Simulation summary

Q: What does r2SCAN+rVV10 give for Ba3BiLaS6 [R-3c]?
A: The calculated band-gap energy is 2.3 eV.

Task: estimate the r2SCAN+U result for MoO5SiSr [C2/c].
Answer: calculated band-gap energy 1.0 eV